Calculated properties

When a Ru atom (in C7H10Ru; bonded to H and 5 C, and to 2 Si of the surface) of the adsorbed product of the step Si-H* + Ru(EtCp)(dmpd) → Si-Ru(EtCp)* + Hdmpd (dmpd = 2,4-dimethylpentadienyl) on silicon (100) surface in the 2×1 reconstruction with one hydrogen atom bonded to each dimer atom (adsorption density 0.85 nm⁻²) is calculated with r²SCAN ΔSCF on r²SCAN+rVV10 geometries (remark: not checked against measurements; the product may have lower forms; less sure for a transition metal in a compound), the initial-state part of the Ru 3d5/2 shift (relative to Ru bonded to 10 C in gaseous Ru(EtCp)(dmpd)) is 0.92 eV.